DFT results

We ran GGA-PBE on ordered Hf0.25Zr0.75O2 (space group #115) (ε_biax = -2.4% in the (001) plane) and found that its total energy per atom referenced to zero strain is 23.31 meV per atom and its average in-plane stress (σxx + σyy)/2 (tensile > 0) is -14.17 GPa.
When Cs2GeI6 (space group #225) (-3.6% [110] uniaxial strain) is calculated with GGA-PBE, the total energy per atom referenced to zero strain is 1.909 meV per atom and the uniaxial stress (+ tensile, − compressive) is -0.431 GPa.
When Co3NiGe4 (space group #146) ((0001) biaxial strain, ε∥ = +1.6%, ε⊥ = 0) is calculated with PET-OMAD-S (machine-learned potential), the total energy per atom referenced to zero strain is 7.019 meV per atom and the average in-plane stress (σxx + σyy)/2 (tensile > 0) is 5.564 GPa.
We ran GGA-PBEsol on cubic LAO ((001) biaxial strain, ε∥ = +1%, ε⊥ = 0) and found that its total energy per atom referenced to zero strain is 3.121 meV per atom and its average in-plane stress (σxx + σyy)/2 (tensile > 0) is 4.684 GPa.
We ran rSCAN on ordered GaAs0.5Sb0.5 (space group #156) (ε_biax = +1% in the (0001) plane) (remark: doubtful: it includes the strain energy of another functional's geometry) and found that its total energy per atom referenced to zero strain is 8.352 meV per atom.
We ran PET-OMat-S (machine-learned potential) on Ag2Li2Ta3NbO12 (space group #146) ((0001) biaxial strain, ε∥ = +1.6%, ε⊥ = 0) and found that its total energy per atom referenced to zero strain is 4.356 meV per atom and its average in-plane stress (σxx + σyy)/2 (tensile > 0) is 3.471 GPa.
When V2Nb3Ta2C7 (space group #160) (-1% [0001] uniaxial strain) is calculated with PET-OMat-S (machine-learned potential), the total energy per atom referenced to zero strain is 1.336 meV per atom and the uniaxial stress (+ tensile, − compressive) is -3.914 GPa.
We ran GFN1-xTB (tight binding) on rutile (titania) (+2.4% [001] uniaxial strain) and found that its total energy per atom referenced to zero strain is 3.869 meV per atom and its uniaxial stress (+ tensile, − compressive) is 5.393 GPa.
When Ba3In2O6 (space group #139) (+2.4% [001] uniaxial strain) is calculated with MACE-MPA-0 (machine-learned potential), the total energy per atom referenced to zero strain is 3.511 meV per atom and the uniaxial stress (+ tensile, − compressive) is 2.561 GPa.
When Na2MgZnAs2 (space group #115) (ε_biax = -1% in the (001) plane) is calculated with PET-MAD-S 1.6 (machine-learned potential), the total energy per atom referenced to zero strain is 1.217 meV per atom and the average in-plane stress (σxx + σyy)/2 (tensile > 0) is -0.940 GPa.
We ran GGA-PBE on LaIr2 (space group Fd-3m) (-1.5% biaxial strain in the (001) plane) and found that its total energy per atom referenced to zero strain is 6.454 meV per atom and its average in-plane stress (σxx + σyy)/2 (tensile > 0) is -3.547 GPa.
When andalusite (Al2SiO5) (+1.5% [001] uniaxial strain) is calculated with MACE-MPA-0+D3(BJ) (machine-learned potential), the total energy per atom referenced to zero strain is 2.002 meV per atom and the uniaxial stress (+ tensile, − compressive) is 3.928 GPa.
When K2Na3Ag3Se4 (space group #8) (ε_biax = +2% in the (001) plane) is calculated with GGA-PBE, the total energy per atom referenced to zero strain is 2.851 meV per atom and the average in-plane stress (σxx + σyy)/2 (tensile > 0) is 0.816 GPa.
When CdZnW2O8 (space group P2) (+1.5% shear strain between [001] and [010]) is calculated with MACE-MPA-0 (machine-learned potential), the total energy per atom referenced to zero strain is 0.498 meV per atom and the shear stress τ is 0.855 GPa.
When K2Hg3Ge2S8 (space group #5) (+3% strain along the [100] axis, no transverse cell relaxation) is calculated with GGA-PBEsol, the total energy per atom referenced to zero strain is 2.032 meV per atom and the uniaxial stress (+ tensile, − compressive) is 0.938 GPa.
We ran EAM (force field) on FePtNi2 (space group Pmmm) (-0.8% biaxial strain in the (001) plane) and found that its total energy per atom referenced to zero strain is 1.446 meV per atom and its average in-plane stress (σxx + σyy)/2 (tensile > 0) is -2.523 GPa.